- Ti2CoCaO6 in R3, #146: r2SCAN+U, with HSE06's ε∞ highest Γ-point phonon frequency including LO–TO splitting 810 1/cm, refractive index for light polarised along the slowest principal axis 2.27